Calculated properties

[r2SCAN+rVV10] Mg3Ni2Ga9(001) surface [Immm], NM calculation: surface energy = 0.99 J/m2
[r2SCAN meta-GGA] Ti4Pb(231) surface [I4/m]: surface energy = 1.60 J/m2
[r2SCAN meta-GGA] Zr5Si2As2 [Cmce]: density = 6.40 g/cm³, energy above competing phases = -31 meV/atom, cohesive energy = 5.97 eV/atom, states at Fermi level = 0.31 per eV per atom
[r2SCAN meta-GGA] ScAl2B6 [P6/mmm]: bulk modulus = 199 GPa
[r2SCAN+rVV10] Sn3WO6 [C2/c]: density = 6.50 g/cm³, energy above competing phases = 35 meV/atom, cohesive energy = 5.39 eV/atom
[r2SCAN meta-GGA] CuAg [P4/nmm], He_i: volume that one added He atom takes up = 16.8 Å³, change of the cell's net moment with one He atom added = 0.00 μB
[G0W0@r2SCAN] AgCdInS3 [I-42d]: calculated excess of the least direct gap over the band gap by G0W0, before the exciton = 0.00 eV
[r2SCAN+rVV10] triclinic BiNbO4: formation energy = -2.36 eV/atom
[r2SCAN meta-GGA] Cu5Nb24S40 [Cm]: shear modulus = 47 GPa, Young's modulus = 117 GPa
[r2SCAN meta-GGA] RhAuBe2(100) surface [Fm-3m]: work function = 4.51 eV
[r2SCAN meta-GGA] Ta4NiAl [P4/nbm]: net magnetic moment = 0.00 μB/atom
[r2SCAN meta-GGA] ordered CdTe0.8S0.2 [R3m]: formation energy = -0.58 eV/atom
[the study of a defect (r2SCAN, against HSE06's band edges, with one trapped carrier's self-interaction removed)] Al4SiC4 [P63mc], Zn_i: defect's formation energy in mid-gap, under the growth that favours it = 3.46 eV, interstitial's formation energy in mid-gap, from its element = 3.46 eV
[HSE06 hybrid DFT] CaAg2S2 [P-3m1]: calculated band gap = 1.85 eV
[r2SCAN+rVV10] In31RuTe16Se32 [Cm]: volume = 33.5 Å³/atom
[derived from a search for surface states (r2SCAN)] OsSbS [P21/c] (remark: may differ on a face or cut of like energy): share of the crystal's semilocal gap that the face keeps = 27 %